Calculated properties

Si₃Ge (space group P-4m2) in which Mg replaces 2.08% of the Si atoms (7.5×10²⁰ cm⁻³) (long-range-ordered alloy, q = 0 dopant with periodic images, nearest neighbors 2 Si and 2 Ge, r2SCAN lattice of the undoped host, site point group mm2, no SOC) was studied in HSE06 on r2SCAN geometries (remark: not checked against measurements; its carriers are neither clearly free nor bound; the valence band edge is ill-defined), where its computed centroid of the second-lowest minority-spin impurity band in the band gap, measured from the valence band maximum equals 0.38 eV, its computed band bottom of the second-lowest minority spin impurity band in the band gap above the valence band maximum equals 0.24 eV, its computed top of the second-lowest minority-spin impurity band in the gap above the valence band edge equals 0.50 eV, its fractional occupancy of the second-lowest impurity band in the band gap, minority spin equals 0.0 %, its fraction on Mg of the second-lowest minority-spin impurity band in the band gap equals 4 % and its weight of the second-lowest minority-spin in-gap impurity band on the atoms neighboring Mg equals 34 %.
Within LAK on r2SCAN geometries, BN in the cubic F-43m structure with 3.12% of the B atoms replaced by Cd (2.7×10²¹ cm⁻³) (non-SOC calculation, ordered array of neutral impurities, host at its undoped r2SCAN lattice constants) (remark: not checked against measurements; the valence band edge is ill-defined) is found to have a computed centroid of the second-lowest minority-spin impurity band in the band gap, measured from the valence band maximum of 0.83 eV, a computed band bottom of the second-lowest minority spin impurity band in the band gap above the valence band maximum of 0.74 eV, a computed top of the second-lowest minority-spin impurity band in the gap above the valence band edge of 0.96 eV, a fractional occupancy of the second-lowest impurity band in the band gap, minority spin of 51 %, a fraction on Cd of the second-lowest minority-spin impurity band in the band gap of 21 % and a weight of the second-lowest minority-spin in-gap impurity band on the atoms neighboring Cd of 43 %.
cadmium-doped 4H-SiC (P6_3mc) with [Cd_C] = 7.6×10²⁰ cm⁻³ (1.56% of that sublattice) (periodic supercell, dopant charge state q = 0, h site next to 4 Si, undoped r2SCAN cell parameters, site point group 3m, SOC not included) was studied in LAK on r2SCAN geometries (remark: not checked against measurements), where its computed centroid of the second-lowest minority-spin impurity band in the band gap, measured from the valence band maximum equals 2.74 eV, its computed band bottom of the second-lowest minority spin impurity band in the band gap above the valence band maximum equals 2.48 eV, its computed top of the second-lowest minority-spin impurity band in the gap above the valence band edge equals 2.96 eV, its fractional occupancy of the second-lowest impurity band in the band gap, minority spin equals 0.0 %, its fraction on Cd of the second-lowest minority-spin impurity band in the band gap equals 29 % and its weight of the second-lowest minority-spin in-gap impurity band on the atoms neighboring Cd equals 30 %.